Simulation summary

Crystal, Space group, Method, Remark, Bulk over shear modulus, Longitudinal sound speed [km/s], Transverse sound speed [km/s], Mean sound speed [km/s], Debye temperature [K], Minimum lattice thermal conductivity [W/(m K)]
CaNi3Ge2, #194, r2SCAN, "metallic, and in good metals electrons carry most of the heat", 2.50, 4.99, 2.55, 2.86, 341, 0.90
La2CoAgN, #123, r2SCAN, "metallic, and in good metals electrons carry most of the heat", 2.25, 4.44, 2.35, 2.62, 285, 0.68
Ir3Pt, #166, r2SCAN, "metallic, and in good metals electrons carry most of the heat", 1.97, 5.13, 2.82, 3.15, 384, 1.0
Sc5Ni2, #15, r2SCAN, "metallic, and in good metals electrons carry most of the heat", 3.14, 5.14, 2.43, 2.74, 300, 0.75
Pd5AlGe, #123, r2SCAN, "metallic, and in good metals electrons carry most of the heat", 2.71, 5.10, 2.54, 2.85, 342, 0.92
Li2TeS3, #14, r2SCAN, -, 1.36, 4.02, 2.45, 2.71, 294, 0.66
Ti2NbP2, #127, r2SCAN, "metallic, and in good metals electrons carry most of the heat", 1.77, 7.16, 4.07, 4.52, 549, 1.4
La6Sn2CO, #225, r2SCAN, "metallic, and in good metals electrons carry most of the heat", 1.73, 4.29, 2.45, 2.72, 269, 0.57
BaCu2(TeO3)2Cl2, #4, r2SCAN, -, 2.02, 3.86, 2.11, 2.35, 269, 0.66
Sr7Al13, #164, r2SCAN, "metallic, and in good metals electrons carry most of the heat", 1.31, 5.44, 3.35, 3.69, 377, 0.80
Sc2AuSi2, #127, r2SCAN, "metallic, and in good metals electrons carry most of the heat", 1.66, 5.69, 3.29, 3.65, 419, 1.0
CaBi2ScO6, R3, r2SCAN, -, 2.70, 4.95, 2.46, 2.77, 338, 0.93
FeRh5Cu2, #139, r2SCAN, "metallic, and in good metals electrons carry most of the heat", 2.33, 5.66, 2.95, 3.31, 418, 1.2
Mn2Zn5, #15, r2SCAN, "metallic, and in good metals electrons carry most of the heat", 2.06, 4.51, 2.45, 2.73, 336, 0.90
As2Se2S, #2, r²SCAN+rVV10, -, 2.22, 2.75, 1.46, 1.63, 163, 0.35
Li4Be3(PO4)3Cl, #218, r2SCAN, -, 1.55, 7.50, 4.42, 4.90, 652, 1.8
Sr4Nb2O9, #176, r2SCAN, -, 2.17, 5.62, 3.00, 3.35, 399, 1.0
Nb2Ni3Ga, #194, r2SCAN, "metallic, and in good metals electrons carry most of the heat", 2.14, 6.04, 3.24, 3.62, 454, 1.2
C22H22Cl2S2, #2, r²SCAN+rVV10, -, 2.76, 3.56, 1.76, 1.98, 278, 0.88
BaRhPt2Ga4, #166, r2SCAN, "metallic, and in good metals electrons carry most of the heat", 2.48, 3.73, 1.91, 2.14, 238, 0.59
Y3Mg4Ag, #123, r2SCAN, "metallic, and in good metals electrons carry most of the heat", 2.02, 4.48, 2.45, 2.73, 277, 0.61
Ca3Pd3Sn, #63, r2SCAN, "metallic, and in good metals electrons carry most of the heat", 3.14, 3.89, 1.84, 2.07, 216, 0.52
Nb2Mn3Si, P63/mmc, r2SCAN, "metallic, and in good metals electrons carry most of the heat", 1.60, 6.56, 3.83, 4.25, 529, 1.4
SmCoSi2, #63, r2SCAN, "metallic, and in good metals electrons carry most of the heat", 1.92, 5.77, 3.20, 3.56, 415, 1.0